Simulation summary

bare IrO2(110), recoil ejection of O from the surface, kick along the outward normal to the O atom, which has 2 O-Ir bonds to the surface and is outermost, 1.20 nm² cell at 0 K, one trajectory after a recoil of 5.914 eV / r2SCAN molecular dynamics / kinetic energy of the O along the normal (at 6.71 fs): 4.22 eV / kinetic energy of the O along the normal (at 15.31 fs): 2.28 eV / kinetic energy of the O along the normal (at 27.45 fs): 1.04 eV / kinetic energy of the O along the normal (at 41.66 fs): 0.54 eV / kinetic energy of the O along the normal (at 65.66 fs): 0.31 eV
gaseous TeMe(NHtBu), name: (tert-butylamido)(methyl)tellurium / r2SCAN-D4//ωB97X-D3(BJ) (remark: not checked against measurements) / vertical ionization energy: 7.55 eV / adiabatic electron affinity: 0.31 eV / anion vertical detachment energy: 1.32 eV
a-SiOₓ (x = 1.5, Si44O66 model), reaction Si-O + H2 → Si-H + H-O of one molecule with one Si-O bond, attack on Si bonded to 2 O and 2 Si, at one 1.66 Å bond chosen for a low-energy TS, the leaving O linking 2 Si at 147° / r2SCAN on r2SCAN+rVV10 geometries (remark: barely checked against measurements; the glass is a bond-switching model; probably about 0.2 eV too low, to judge by coupled cluster on molecules) / transition-state energy (relative to the free gas and the empty glass): 1.91 eV / activation barrier (from the molecule's lowest state beside the bond): 1.96 eV
cubic GaAs, arsenic–oxygen complex (As_Ga–O_As), charge -1, atom: O with 2 Ga at 1.89 Å, part of the defect / PBEsol ΔSCF on r2SCAN geometries (remark: such values missed their lab check; one k-point can split like atoms by about 0.3 eV; less sure, as charge may have moved towards the hole) / core-level O 1s binding-energy shift (relative to O on As's site at charge +1): -1.37 eV